crystal	symmetry	system	method	result
monoclinic Ca2PtRhO6	No. 12	(001) slab, O termination above Rh and, on the other side, CaO termination above O	r2SCAN	averaged surface energy E_surf 1.61 J m-2; average isotropic surface stress (positive = tensile) 0.1 N/m
TiW	Pmmn	(001) surface, ending in Ti over Ti and, on the other side, ending in TiW over W	r2SCAN	averaged surface energy E_surf 2.49 J m-2; average isotropic surface stress (positive = tensile) 2.0 N/m
hexagonal LaNi2Rh3	No. 191	(10-11) slab, LaRh2 termination above Ni and, on the other side, Ni termination above Rh	r2SCAN	averaged surface energy E_surf 2.04 J m-2; average isotropic surface stress (positive = tensile) 2.0 N/m
triclinic BiHgN	No. 2	(010) slab, half a plane of N termination above Bi2Hg	r²SCAN+rVV10	averaged surface energy E_surf 0.080 J m-2; E_cleav 10.0 meV Å⁻²; average isotropic surface stress (positive = tensile) 0.0 N/m
trigonal SrSbAsO6	No. 149	(10-10) slab, 2 O termination above As and, on the other side, 2 O termination above Sb	r2SCAN	averaged surface energy E_surf 1.33 J m-2; offset of occupied surface levels above the VB edge 0.50 eV; energy separation of unfilled surface states below the conduction-band bottom 0.57 eV; average isotropic surface stress (positive = tensile) 1.2 N/m
tetragonal TmMn12	No. 119	(101) slab, half a plane of Mn termination above Mn and 2 Mn and, on the other side, half a plane of Mn termination above TmMn2	r2SCAN	averaged surface energy E_surf 1.74 J m-2; average isotropic surface stress (positive = tensile) 0.6 N/m
MnFe6Ga	P-6m2	(10-11) surface, ending in half a plane of Fe over 2 Fe and FeGa and, on the other side, ending in half a plane of Fe over MnFe	r2SCAN	averaged surface energy E_surf 2.17 J m-2; average isotropic surface stress (positive = tensile) 0.8 N/m
tetragonal La5AgZn4	No. 123	(100) slab, AgZn (out of AgZn4) termination above 5 La and, on the other side, 3 Zn (out of AgZn4) termination above 5 La	r2SCAN	averaged surface energy E_surf 1.08 J m-2; average isotropic surface stress (positive = tensile) 0.4 N/m
Pd5InSe	P4/mmm	(101) surface, ending in Pd over Pd and Pd and, on the other side, ending in Pd over Pd and InSe	r2SCAN	averaged surface energy E_surf 1.14 J m-2; average isotropic surface stress (positive = tensile) 0.1 N/m
rhombohedral CoGaCr2O6	No. 146	(11-20) slab, O termination above 2 O	r²SCAN+U	averaged surface energy E_surf 1.72 J m-2; offset of occupied surface levels above the VB edge 0.53 eV; energy separation of unfilled surface states below the conduction-band bottom 0.58 eV; average isotropic surface stress (positive = tensile) 0.6 N/m
tetragonal Ca2AuGa7	No. 99	(001) slab, half a plane of Ca termination above Ga, 2 Ga, Ga, Ca and Au and, on the other side, half a plane of Ca termination above Ga	r2SCAN	averaged surface energy E_surf 1.05 J m-2; average isotropic surface stress (positive = tensile) 0.5 N/m
tetragonal BeSiP2	No. 122	(101) slab, half a plane of P termination above Be	r2SCAN	averaged surface energy E_surf 1.40 J m-2; energy separation of unfilled surface states below the conduction-band bottom 0.53 eV; average isotropic surface stress (positive = tensile) 3.1 N/m
L12 TiPd3	-	(110) slab, 2 Pd termination above TiPd and, on the other side, TiPd termination above 2 Pd	r2SCAN	averaged surface energy E_surf 2.09 J m-2; average isotropic surface stress (positive = tensile) 1.0 N/m
Zr2RuAl3	P63/mmc	(10-11) surface, ending in Ru over 2 Al and, on the other side, ending in 2 Al over Zr	r2SCAN	averaged surface energy E_surf 2.06 J m-2; average isotropic surface stress (positive = tensile) 2.5 N/m
monoclinic ordered CuAlTe1.5Se0.5	No. 5	(110) slab, Cu termination above Te and, on the other side, Te termination above Al	r²SCAN+rVV10	averaged surface energy E_surf 0.55 J m-2; average isotropic surface stress (positive = tensile) 0.4 N/m
tetragonal Mn3Co4Ge	No. 139	(101) slab, half a plane of Co termination above Ge and, on the other side, half a plane of Co termination above Mn, Co, Mn, Co and Mn	r2SCAN	averaged surface energy E_surf 2.43 J m-2; average isotropic surface stress (positive = tensile) 0.0 N/m